[GW (G₀W₀@PBEsol)] Li2TlGaS4 (I-4): theoretical min. direct gap = 2.965 eV